Calculated properties

At the rev-vdW-DF2 level, HI* + Cl* → HCl* + I* on Ru(0001) predosed to 7.9 Cl per nm² (slab cell with a surface area of 1.02 nm²) (remark: not checked against measurements; an adsorbed state may be short-lived) shows a reaction energy (each species adsorbed separately) of -0.46 eV.